An O atom (bonded to 1 Ga and 3 Zn; 3.22 Å from the defect) at an O vacancy holding two H (charge +2; as one H on metal and a hydroxyl; the missing O was bonded to 2 In, 1 Ga and 1 Zn; nearest metals In at 2.0 Å, Zn at 2.1 Å, Ga at 2.3 Å, In at 2.8 Å and Zn at 3.2 Å) in InGaZnO4 in the amorphous state was studied in HSE06 on r2SCAN geometries (remark: such values missed their lab check; a learned potential made the glass), where its ¹⁷O quadrupole coupling constant (C_Q) equals 4.85 MHz.